amorphous HfO2 and amorphous SiO2 between TiN(001) electrodes with 1.7 more O per nm², O atom (bonded to 1 Si at 1.65 Å and 2 Hf at 2.12 to 2.35 Å; bonded to the added Si; 4.4 Å into the amorphous HfO2 from the electrode's outer plane) at Si on Hf's site (3.4 Å into the amorphous HfO2 from the electrode's outer plane) in a stack by PBEsol ΔSCF on r2SCAN geometries (remark: atoms' shifts narrowly missed their lab check; one small model of the interface; includes a wider rearrangement of the stack) => core-level O 1s binding-energy shift (relative to the same atom without the defect) 1.01 eV, initial-state part of the O 1s shift (relative to the same atom without the defect) 0.53 eV, final-state (screening) part of the O 1s shift (relative to the same atom without the defect) 0.48 eV
nitrided SiO$_{2}$ on the (0001) and (000-1) faces of 4H-SiC, O atom (bonded to 1 C at 1.44 Å and 1 Si at 1.63 Å with an angle of 133°; 0.7 Å into the amorphous SiO2 from the interface at the C face (000-1) of 4H-SiC) in a stack by r2SCAN ΔSCF on HSE06 geometries (remark: atoms' shifts narrowly missed their lab check; one small model of the interface) => core-level O 1s binding-energy shift (relative to the mean line inside the amorphous SiO2) -0.33 eV
amorphous La2O3 on amorphous HfO2, O atom (bonded to 3 Hf at 2.17 to 2.24 Å and 1 La at 2.50 Å; 0.8 Å into the amorphous HfO2 from the interface) in a stack by PBEsol ΔSCF on HSE06 geometries (remark: atoms' shifts narrowly missed their lab check; one small model of the interface; includes this model's interface dipole) => core-level O 1s binding-energy shift (relative to the mean line inside the amorphous La2O3) 1.20 eV, initial-state part of the O 1s shift (relative to the mean line inside the amorphous La2O3) 0.95 eV, final-state (screening) part of the O 1s shift (relative to the mean line inside the amorphous La2O3) 0.25 eV
amorphous HfO2 on amorphous SiO2, O atom (bonded to 1 H at 0.96 Å, 1 Si at 1.67 Å and 1 Hf at 2.23 Å; bonded to the added H; 1.6 Å into the amorphous SiO2 from the interface) at interstitial H (charge +1; 2.1 Å into the amorphous SiO2 from the interface) in a stack by PBEsol ΔSCF on HSE06 geometries (remark: atoms' shifts narrowly missed their lab check; one small model of the interface; includes this model's interface dipole; not converged with the cell's size) => core-level O 1s binding-energy shift (relative to the mean line inside the amorphous HfO2 without the defect) 3.46 eV, initial-state part of the O 1s shift (relative to the mean line inside the amorphous HfO2 without the defect) 1.87 eV
rutile tin dioxide (space group No. 136), (Al$_\text{Sn}$ + Ta$_\text{Sn}$) complex, charge 0, atom: O with 1 Ta at 1.95 Å, 1 Al at 2.08 Å and 1 Sn at 2.10 Å, 1.9 Å from the defect by PBEsol ΔSCF on r2SCAN geometries (remark: such values missed their lab check) => core-level O 1s binding-energy shift (relative to the perfect crystal) 0.06 eV
amorphous In-Ga-Zn oxide (In:Ga:Zn = 2:1:1), O atom (neighbours Zn at 1.86 Å (which has 4 O), In at 2.09 Å (5 O), In at 2.11 Å (6 O); 3.68 Å from the defect) at interstitial H (charge -1; as H on metal; nearest metals In at 1.8 Å, Ga at 2.4 Å, In at 2.6 Å, In at 3.2 Å and Zn at 3.4 Å) by HSE06 ΔSCF on r2SCAN geometries (remark: not checked against measurements; a learned potential made the glass; usually not the lowest form at this charge; includes a lasting rearrangement of the glass; without the cell's charged background, about 0.2 eV higher per unit of positive charge) => core-level O 1s binding-energy shift (relative to its element's mean in the defect-free film) -0.56 eV
Ru(0001)/a-HfO$_{2}$/Ru(0001), O atom (bonded to 3 Hf at 2.01 to 2.14 Å; 5.0 Å into the amorphous HfO2 from the electrode's outer plane) in a stack by r2SCAN ΔSCF (remark: atoms' shifts narrowly missed their lab check; one small model of the interface; the stack has a lower, rebuilt form; the shift's zero is unsure by a few tenths of an eV) => core-level O 1s binding-energy shift (relative to the mean line 3 to 5.5 Å from the metal in the amorphous HfO2) 0.03 eV
Si(100)-(2×1):H,OH with one of each on every dimer and all OH along the same edge of the row, O atom (in OH; bonded to H, and to Si of the surface; donating an H bond to O) of reacted H2O2 (split into 2 × OH (on Si)), areal coverage of 0.85 per square nanometer by r2SCAN ΔSCF on r2SCAN+rVV10 geometries (remark: not checked against measurements; other products may be lower) => core-level O 1s binding-energy shift (relative to O bonded to H and O in gaseous H2O2) -4.26 eV, initial-state part of the O 1s shift (relative to O bonded to H and O in gaseous H2O2) -1.79 eV, final-state (screening) part of the O 1s shift (relative to O bonded to H and O in gaseous H2O2) -2.47 eV
amorphous mixed oxide of indium, gallium and zinc in the atomic proportions 4:1:1, O atom (neighbours In at 2.13 Å (which has 5 O), In at 2.17 Å (6 O), In at 2.19 Å (5 O), In at 2.19 Å (6 O); 2.37 Å from the defect) at an O vacancy holding one H (charge +1; as H on metal; the missing O was bonded to 4 In; nearest metals In at 2.0 Å, In at 2.3 Å, In at 2.6 Å, In at 2.6 Å and In at 3.5 Å) by HSE06 ΔSCF on r2SCAN geometries (remark: not checked against measurements; a learned potential made the glass; without the cell's charged background, about 0.2 eV higher per unit of positive charge) => core-level O 1s binding-energy shift (relative to its element's mean in the defect-free film) 0.36 eV
a-Ga-Zn-O (cation ratio Ga:Zn = 1:1), O atom (neighbours Ga at 1.85 Å (which has 4 O), Ga at 1.88 Å (4 O), Zn at 1.94 Å (4 O)), quenched structure 1, no defects by r2SCAN ΔSCF (remark: not checked against measurements; a learned potential made the glass) => core-level O 1s binding-energy shift (relative to its element's mean in the defect-free film) 0.21 eV
Ga$_{2}$O$_{3}$ in the amorphous phase, O atom (neighbours Ga at 1.82 Å (which has 4 O), Ga at 1.90 Å (5 O), Ga at 1.97 Å (5 O)), quenched structure 3, no defects by HSE06 ΔSCF on r2SCAN geometries (remark: not checked against measurements; a learned potential made the glass) => core-level O 1s binding-energy shift (relative to its element's mean in the defect-free film) -0.27 eV
amorphous InGaZnO$_{4}$ with an amorphous SiO$_{2}$ overlayer, O atom (bonded to 1 H at 1.01 Å, 1 Ga at 1.90 Å and 1 In at 2.17 Å; bonded to the added H; 6.8 Å into the amorphous InGaZnO4 from the interface) at an O vacancy with added H (charge +3; 6.3 Å into the amorphous InGaZnO4 from the interface) in a stack by PBEsol ΔSCF on HSE06 geometries (remark: atoms' shifts narrowly missed their lab check; one small model of the interface; includes a wider rearrangement of the stack; atoms move off their sites; the passivant doesn't stay bonded at the defect) => core-level O 1s binding-energy shift (relative to the same atom without the defect) 2.32 eV, initial-state part of the O 1s shift (relative to the same atom without the defect) 1.49 eV, final-state (screening) part of the O 1s shift (relative to the same atom without the defect) 0.83 eV
InGaZnO$_{4}$ in the amorphous phase, O atom (neighbours Ga at 1.85 Å (which has 4 O), Zn at 2.05 Å (5 O), In at 2.17 Å (5 O), In at 2.42 Å (5 O)), quenched structure 6, no defects by r2SCAN ΔSCF (remark: not checked against measurements; a learned potential made the glass) => core-level O 1s binding-energy shift (relative to its element's mean in the defect-free film) 0.15 eV
orthorhombic Hf0.5Zr0.5O2(100) on amorphous SiO2, O atom (bonded to 1 H at 0.96 Å, 1 Si at 1.67 Å and 1 Zr at 2.32 Å; bonded to the added H; 0.9 Å into the amorphous SiO2 from the interface) at interstitial H (charge +1; 1.4 Å into the amorphous SiO2 from the interface) in a stack by PBEsol ΔSCF on HSE06 geometries (remark: atoms' shifts narrowly missed their lab check; one small model of the interface; the alloy is an ordered stand-in; includes this model's interface dipole) => core-level O 1s binding-energy shift (relative to the mean line inside the orthorhombic Hf0.5Zr0.5O2 without the defect) 2.79 eV, initial-state part of the O 1s shift (relative to the mean line inside the orthorhombic Hf0.5Zr0.5O2 without the defect) 1.32 eV, final-state (screening) part of the O 1s shift (relative to the mean line inside the orthorhombic Hf0.5Zr0.5O2 without the defect) 1.47 eV
amorphous SiO2 between TiN(001) electrodes with 1.7 more O per nm², O atom (bonded to 2 Si at 1.60 to 1.63 Å with an angle of 135°; 3.6 Å into the amorphous SiO2 from the electrode's outer plane) in a stack by r2SCAN ΔSCF (remark: atoms' shifts narrowly missed their lab check; one small model of the interface; the shift's zero is unsure by a few tenths of an eV) => core-level O 1s binding-energy shift (relative to the mean line 3 to 5.5 Å from the metal in the amorphous SiO2) 0.23 eV
bare Mo(110), O atom (bonded to 3 Mo of the surface) of reacted SOCl2 (split into S (on Mo), O (on Mo) and 2 × Cl (on Mo)), coverage 0.89 per nm² by PBEsol ΔSCF on r2SCAN+rVV10 geometries (remark: not checked against measurements; other products may be lower) => core-level O 1s binding-energy shift (relative to O bonded to S in gaseous SOCl2, after adding the adsorbate-free surface's work function) -3.98 eV
amorphous In-Zn oxide (In:Zn = 1:3), O atom (of a hydroxyl; neighbours Zn at 1.96 Å (which has 4 O), In at 2.13 Å (6 O); H at 0.966 Å; 0.97 Å from the defect) at interstitial H (charge -1; as a hydroxyl; nearest metals Zn at 2.4 Å, In at 2.5 Å, Zn at 2.6 Å, In at 2.6 Å and Zn at 2.8 Å) by r2SCAN ΔSCF (remark: a learned potential made the glass; metals trap two of the electrons, and in HSE06 such forms are almost never as stable as charge +1; includes a lasting rearrangement of the glass; without the cell's charged background, about 0.2 eV higher per unit of positive charge) => core-level O 1s binding-energy shift (relative to its element's mean in the defect-free film) 1.27 eV
amorphous SiO$_{2}$ with an amorphous Al$_{2}$O$_{3}$ overlayer, O atom (bonded to 1 Si at 1.77 Å and 2 Al at 1.89 to 1.92 Å; 1.7 Å from the defect's centre; 0.4 Å into the amorphous SiO2 from the interface) at an O vacancy (charge +2; 1.2 Å into the amorphous Al2O3 from the interface) in a stack by HSE06 ΔSCF (remark: atoms' shifts narrowly missed their lab check; one small model of the interface; includes a wider rearrangement of the stack) => core-level O 1s binding-energy shift (relative to the same atom without the defect) 3.78 eV
a-Ga-Zn-O (cation ratio Ga:Zn = 5:1), O atom (neighbours Ga at 1.85 Å (which has 4 O), Ga at 1.88 Å (3 O), Zn at 2.18 Å (5 O); 2.71 Å from the defect) at an O vacancy (charge 0; the missing O was bonded to 3 Ga; nearest metals Ga at 1.5 Å, Ga at 1.9 Å, Ga at 2.5 Å, Ga at 3.1 Å and Ga at 3.5 Å) by HSE06 ΔSCF on r2SCAN geometries (remark: not checked against measurements; a learned potential made the glass) => core-level O 1s binding-energy shift (relative to its element's mean in the defect-free film) -0.41 eV
clean monoclinic HfO$_{2}$($\bar{1}$11) slab, O atom (bonded to 2 H, and to Hf of the surface; donating an H bond to O) of intact adsorbed H2O, areal coverage of 0.76 per square nanometer by r2SCAN ΔSCF on r2SCAN+rVV10 geometries (remark: not checked against measurements; at best metastable, as a reacted form is lower) => core-level O 1s binding-energy shift (relative to O bonded to 2 H in gaseous H2O) -1.69 eV, initial-state part of the O 1s shift (relative to O bonded to 2 H in gaseous H2O) 1.03 eV, final-state (screening) part of the O 1s shift (relative to O bonded to 2 H in gaseous H2O) -2.72 eV
bare Al(111), O atom (bonded to 3 Al of the surface; one of 2 alike) of reacted O2 (split into 2 × O (on Al)), coverage 0.91 per nm² by RPBE ΔSCF on r2SCAN+rVV10 geometries (remark: not checked against measurements; other products may be lower) => core-level O 1s binding-energy shift (relative to O bonded to 2 H in gaseous H2O, after adding the adsorbate-free surface's work function) -5.01 eV
HfO2/nitrided SiO2 on Si(001), O atom (bonded to 2 Si at 1.69 to 1.75 Å and 1 Hf at 2.31 Å; 0.2 Å into the amorphous SiO2 from the SiO2/HfO2 interface nearest the channel's lower face) in a stack by r2SCAN ΔSCF on HSE06 geometries (remark: atoms' shifts narrowly missed their lab check; one small model of the interface; a final state kept from drawing electrons into an empty level) => core-level O 1s binding-energy shift (relative to the mean line inside the amorphous SiO2 on the channel's upper face) 0.58 eV
SiO$_{2}$/Si(001) (model 2), O atom (bonded to 2 Si at 1.59 to 1.60 Å with an angle of 168°; 1.5 Å from the defect's centre; 0.3 Å into the amorphous SiO2 from the interface) at a regular Si-Si bond with added H and Cl (charge 0; 1.0 Å into the Si from the interface) in a stack by r2SCAN ΔSCF on HSE06 geometries (remark: atoms' shifts narrowly missed their lab check; one small model of the interface) => core-level O 1s binding-energy shift (relative to the mean line inside the amorphous SiO2 without the defect) -0.43 eV
amorphous mixed oxide of indium, gallium and zinc in the atomic proportions 3:2:1, O atom (neighbours Ga at 2.00 Å (which has 5 O), In at 2.06 Å (6 O), In at 2.11 Å (6 O), In at 2.20 Å (6 O)), quenched structure 2, no defects by LAK ΔSCF on r2SCAN geometries (remark: not checked against measurements; a learned potential made the glass) => core-level O 1s binding-energy shift (relative to its element's mean in the defect-free film) 0.11 eV